Simulation summary

compound	space group	system	functional	remark	net spin moment [μB per atom]
tetragonal Al2CoIr2Ti2V	P-4m2	P-4m2 ordering, 100% unlike pairs	DFT-r2SCAN	-	0.50
MoRhCoCu	F-43m	-	DFT-r2SCAN	not the ground state	0.31
tetragonal Co2PdPt	P4/mmm	AFM, alternating (100) planes	LDA+SOC	-	0.00
trigonal Co8Nb3Zn	P3m1	-	HISS	doubtful: it relaxed to a cell whose proportions differ from the given one's by over 8%	1.36